Calculated properties

Crystal & Symmetry & System & Functional & Remark & Result \\
\hline
CsRbK2Cl4 & #10 & Cl_i^{0}, 32-atom supercell & r²SCAN+rVV10 & - & net spin moment of the cell 1 μB; largest spin moment on one atom 0.482 μB \\
FeAlO4 & #109 & Vac_O^{0} (next to 2 Al and 1 Fe), 36-atom supercell & r²SCAN-L & not the ground state & net spin moment of the cell 18 μB; largest spin moment on one atom 2.895 μB \\
Co4NiCu & P-6 & Pd substituting for Cu, 1 in 6 & r²SCAN & doubtful & net spin moment of the cell 48.21 μB \\
Li3TaO4 & P2/c & neutral Li vacancy (site 1 of 6), 48-atom cell & SCAN & - & net spin moment of the cell 1 μB; largest spin moment on one atom 0.544 μB \\